With DFT (PBEsol), we obtain for Al diffusion along the coincidence interface of Ru(0001) with O-terminated α-quartz SiO2(0001) (13:4 heterointerface supercell, azimuthal angle 13.9°, misfit strain of -0.9% and -0.9% accommodated in SiO2) (remark: the same calculation in r2SCAN missed its lab check; an idealized interface) an energy difference between substitutional Al and the most stable state of Al there of 1.04 eV and an E(Al interstitial or interstitialcy) − E(most stable Al state there) of 0.00 eV.